Calculated properties

r2SCAN ΔSCF on r2SCAN+rVV10 geometries gives an N atom (bonded to 3 C, and to Ta of the surface) of intact adsorbed NMe3 on uncovered, distorted (100) face of TaN in its cubic phase (coverage 0.65 per nm²) (remark: its lab check passed, but had no case like this; the thin slab distorts; the surface is metastable, as it has a lower form; the slab is probably too thin, so it may be 0.4 eV off) an initial-state contribution to the substrate-referenced nitrogen 1s binding-energy shift of 1.31 eV.
r2SCAN ΔSCF on r2SCAN+rVV10 geometries predicts that an N atom (in C8H24N4Ta; bonded to 2 C and Ta) of the adsorbed product of the step Ta(NMe2)5 → Ta(NMe2)4* + NMe2* on bare W(110) (coverage 0.88 per nm²) (remark: not checked against measurements; the product may have lower forms) has an initial-state part of the N 1s shift (relative to N bonded to 2 C and Ta in gaseous Ta(NMe2)5, a mean over 5 such atoms, after adding the adsorbate-free surface's work function) of 2.24 eV.
r2SCAN ΔSCF on r2SCAN+rVV10 geometries gives a surface N atom (bonded to 3 Al, and to Cl of the adsorbate; level with the adsorbate-free surface's top heavy atom) beside reacted Cl2 (split into Cl (on Al) and Cl (on N)) on clean AlN(10-10) (coverage 1.08 per nm²) (remark: its lab check passed, but had no case like this; other products may be lower) an initial-state contribution to the substrate-referenced nitrogen 1s binding-energy shift of 2.12 eV.